Simulation summary

* hexagonal La₂O₃, defect pair of a substitutional hafnium impurity at the lanthanum site and a missing lanthanum atom, charge -1, spin 1/2, about C1 symmetry, nucleus: La with 7 O at 2.38 to 2.79 Å, 2.57 Å from the atom with the most spin: hybrid DFT (HSE06) (remark: this charge is never the stable one; not fully relaxed; the isotropic part lacks core polarization) A_iso(¹³⁹La) -11.6 MHz, anisotropic HF constant b of ¹³⁹La (defined by A∥ = a + 2b) 1.33 MHz